Computed values

crystal & system & functional & remark & shortest iridium-iridium bond from adsorbate to surface [Å] & closest Cl(ads)–Ir(surf) contact [Å] & d$_{max}$(Ir-Cl) within the adsorbate [Å] \\
\hline
IrCl3* on CO-precovered Ir(111), 7.8 CO nm⁻² & 1.03 nm² cell & rev-vdW-DF2 & the layer rearranges into a higher form than its reference, and a lower one may exist & 2.53 & 2.47 & 2.35 \\